cubic OSn (F-43m) | rev-vdW-DF2 | structural energy difference relative to the Cmc21 form 361.6 meV/atom
BiPd (P21/c) | MACE-MPA-0 (machine-learned potential) | structural energy difference relative to the Cmc21 form -3.55 meV/atom